Computed values

Formula & Symmetry & Method & Calculated band gap [eV] \\
\hline
ordered SrTe0.8S0.2 & I4/mmm, No. 139 & hybrid DFT (HSE06) & 2.44 \\